{"compound": "BaAu2BP", "space_group": "I4mm", "method": "r2SCAN+D3(BJ)-ATM", "ΔE_f [eV/atom]": -0.35}
{"compound": "Ba1 Ca1 O5 Sr3", "space_group": "Cm", "method": "r2SCAN", "ΔE_f [eV/atom]": -2.94}